anatase TiO2 (112) (bulk I41/amd, free-standing slab, 6 cation layers), 1 NH3 adsorbed on each surface per 29 Å² cell
functional: HSE06 on r2SCAN+rVV10 geometries
remark: not checked against measurements; sensitive to the arrangement of H; the k-mesh can miss a band edge
ionisation potential averaged over the two faces: 6.97 eV
depth of the conduction band minimum below the vacuum level, averaged over both faces: 3.12 eV
calculated band gap (counting any surface states): 3.86 eV

slab model of the orthorhombic Pca21 ZrO2 (101) surface (free-standing, 8 cation layers), polar along c, each face carrying 2 H2O per 37 Å² surface cell
functional: one-shot HSE06 on r2SCAN+rVV10 orbitals and geometries
remark: not checked against measurements; it may have no barrier to the lower form; sensitive to the arrangement of H; only metastable; the k-mesh can miss a band edge
ionization energy at the positive polar face: 4.81 eV
ionization potential (IP) of the negative polar face: 6.76 eV
P+ surface electron affinity: 0.59 eV
EA of the negatively polarized surface: 2.54 eV
calculated band gap (counting any surface states): 4.22 eV

isolated slab with 4 metal-atom layers built from bulk P21/c HfO2 in the (-101) orientation, adsorbate-free
functional: HSE06 on r2SCAN+rVV10 geometries
remark: not checked against measurements; the film left that phase as it relaxed, and what it became depends on the search; the k-mesh can miss a band edge
ionisation potential averaged over the two faces: 7.42 eV
depth of the conduction band minimum below the vacuum level, averaged over both faces: 1.69 eV
calculated band gap (counting any surface states): 5.74 eV

a free-standing (001) film of 6 cation layers cut from polar orthorhombic (Pca21) Hf0.5Zr0.5O2, polar axis c, Hf and Zr in alternate planes, at +1.5% biaxial strain, with 1 × (OH⁻ added on the positive face and H⁺ added on the negative face) per 27 Å² cell
functional: r2SCAN+rVV10
remark: not checked against measurements; sensitive to the arrangement of H; the k-mesh can miss a band edge
ionization energy at the positive polar face: 6.66 eV
ionization potential (IP) of the negative polar face: 6.31 eV
P+ surface electron affinity: 2.63 eV
EA of the negatively polarized surface: 2.28 eV
calculated band gap (counting any surface states): 4.03 eV

free-standing (0001) film of 4 cation layers cut from layered hexagonal (P63/mmc) GaN, indexed with a = 3.3 Å, b = 3.3 Å, c = 4.7 Å, no adsorbates
functional: r2SCAN+rVV10
remark: not checked against measurements; the k-mesh can miss a band edge
ionisation energy on the higher-vacuum-level side: 5.43 eV
ionisation potential referenced to the lower of the two faces' vacuum levels: 5.40 eV
depth of the conduction band minimum below the higher of the two surface vacuum levels: 3.29 eV
electron affinity of the surface with the lower vacuum level: 3.26 eV
calculated band gap (counting any surface states): 2.14 eV

a free-standing (001) film of 6 cation layers cut from β (C2/m) Ga2O3, indexed on a 12.2 × 3.0 × 5.8 Å cell, 2×1 cell, with 5 H2O taken up on each face per 37 Å² cell
functional: one-shot HSE06 on r2SCAN+rVV10 orbitals and geometries
remark: this method missed its lab check; some molecules are loosely bound and turn easily; sensitive to the arrangement of H; the k-mesh can miss a band edge
IE from the bulk valence band edge (two-face mean): 9.09 eV

unsupported (100) nanosheet of 5 cation layers taken from cubic rock-salt AlN (Fm-3m), adsorbate-free
functional: r2SCAN+rVV10
remark: the same calculation in HSE06 missed its lab check; the k-mesh can miss a band edge
IE from the bulk valence band edge (two-face mean): 4.83 eV

free-standing Al2O3(100) (θ parent phase, C2/m, thickness of 6 cation layers), Miller indices referred to a 11.8 × 2.9 × 5.6 Å cell, 2×1 surface cell, 1 H2O adsorbed per 33 Å² cell on each surface
functional: one-shot HSE06 on r2SCAN+rVV10 orbitals and geometries
remark: not checked against measurements; sensitive to the arrangement of H; the k-mesh can miss a band edge
ionisation potential averaged over the two faces: 6.69 eV
depth of the conduction band minimum below the vacuum level, averaged over both faces: 1.10 eV
calculated band gap (counting any surface states): 5.58 eV

unsupported (110) nanosheet of 10 cation layers taken from cubic rock-salt MgO (Fm-3m), (2×2) cell, 5 H2O(ads)/50 Å² on each side
functional: one-shot HSE06 on r2SCAN+rVV10 orbitals and geometries
remark: this method missed its lab check; some molecules are loosely bound and turn easily; sensitive to the arrangement of H; the k-mesh can miss a band edge
IE from the bulk valence band edge (two-face mean): 7.49 eV

unsupported (100) slab of rutile SnO2 (space group P42/mnm) containing 6 cation layers, lateral cell dimensions optimized, as-cut areas used, no adsorbates
functional: r2SCAN+rVV10
remark: not checked against measurements; the k-mesh can miss a band edge
ionisation potential averaged over the two faces: 8.54 eV
depth of the conduction band minimum below the vacuum level, averaged over both faces: 6.31 eV
calculated band gap (counting any surface states): 2.22 eV